First-principles data

When a Na3Ag2Cl5(11-20) slab (R-3m) (6.1 Å thick layer) is calculated with PET-MAD-S 1.6 (machine-learned potential), the surface energy is 0.37 J/m².